DFT results

## ZrWS3Se [Pm, #6], +4.5% uniaxial strain along [001], other dimensions held
HSE results
theoretical E_gap: 0.00 eV

## Fe5B2Si [I4/mcm], +0.8% uniaxial strain along [100]
r²SCAN results
V/N: 9.9 Å3/atom

## Sc4Co2Sn5 [C2/m, #12], on the lattice of Y4Co2Sn5
PBEsol+DMFT results
theoretical E_gap: 0.00 eV

## NaHg2LaP2 [P-3m1, #164]
PET-OMAD-S (machine-learned potential) results
remark: doubtful: it relaxed to a cell whose proportions differ from the given one's by over 8%
E_form: -0.43 eV/atom

## Cs2PdO2 [Immm, #71], on the lattice of Rb2PdO2
GGA-PBEsol results
harmonic mean of the directional hole effective masses: 1.145 m_0
Voigt–Reuss–Hill shear modulus: 39.30 GPa
E_VRH: 104.1 GPa
Poisson's ratio (Voigt–Reuss–Hill average): 0.325
polycrystalline P-wave velocity: 4.447 km/s

## A15 V3Au, -1% uniaxial strain along [001]
GGA-PBEsol results
electronic density of states near the Fermi level (within about 0.2 eV): 1.749 states/eV per atom
E_strained − E_unstrained: 1.364 meV/atom
uniaxial stress (tension positive): -3.201 GPa

## Au4Ag2In3 [C2/m]
GGA-PBEsol results
V/N: 18.9 Å3/atom

## Nb4Al [Fmmm, #69]
PET-OMat-S (machine-learned potential) results
E_form: -0.10 eV/atom

## Mn4FePtCo4 [P4mm]
MACE-MPA-0 (machine-learned potential) results
lowest zone-centre optic mode frequency (negative when imaginary): 69.34 cm^-1

## BaSeF6 [C2, #5]
HSE06+BSE results
E_b (lowest direct exciton): 1.744 eV
energy of the first bright exciton: 4.090 eV
E_onset (α = 10 μm⁻¹): 3.981 eV
optical reflectance for 589 nm light: 8.420 %
index of refraction n for 589 nm light: 1.818

## CaPb4Te2Se3 [Cm, #8]
r²SCAN results
V/N: 31.2 Å3/atom

## CsK4LiBi2 [P3m1, #156]
optPBE-vdW results
electronic density of states near the Fermi level (within about 0.2 eV): 0.416 states/eV per atom

## GaInAl2N4 [C2/m, #12]
HSE results
theoretical lowest direct bandgap: 3.536 eV

## Nb5WCo4 [P4/mmm, #123], +0.75% uniaxial strain along [001]
SOGGA results
V/N: 14.3 Å3/atom

## Kr [Fm-3m, #225]
DFT-LDA results
remark: doubtful: it includes the strain energy of another functional's geometry
energy with respect to the hexagonal close-packed structure: -4.14 meV/atom

## BiVF6 [R-3, #148], on the lattice of BiCrF6
GGA-PBEsol results
electronic density of states near the Fermi level (within about 0.2 eV): 0.939 states/eV per atom
spin polarisation near the Fermi level: 100 %
largest local magnetic moment (spin contribution): 1.707 Bohr magnetons

## LaFCl2 [R3m, #160], at 8 GPa
HSE06+D3 results
remark: doubtful: two programs disagree under rev-vdW-DF2
CBM effective mass: 0.78 m_0

## VMo3S7Se [Cm, #8], -2% uniaxial strain along [001]
HSE06+D3(BJ) results
electronic density of states near the Fermi level (within about 0.4 eV): 0.196 states/eV per atom
E_strained − E_unstrained: 5.108 meV/atom
uniaxial stress (tension positive): -4.923 GPa

## HfSnS2Te2 [Imma, #74], +1.2% biaxial strain in the (001) plane
PET-MAD-S 1.6 (machine-learned potential) results
V/N: 27.9 Å3/atom

## Pb3Hg2Se2Te3 [R3m, #160]
PET-OMat-S (machine-learned potential) results
V/N: 30.8 Å3/atom

## CrPt5 [Pm, #6]
HSE03 results
electronic density of states near the Fermi level (within about 0.4 eV): 0.654 states/eV per atom
largest local magnetic moment (spin contribution): 3.468 Bohr magnetons

## Mg3ScTe4 [Cmmm, #65]
r²SCAN results
V/N: 26.4 Å3/atom

## K3In2Br5 [I4/mmm], -3.6% biaxial strain in the (100) plane, other dimensions held
GW (G0W0 from r2SCAN) results
theoretical lowest direct bandgap: 2.630 eV

## TiTa2W8 [C2/m, #12]
GGA-PBEsol results
E_form: -0.08 eV/atom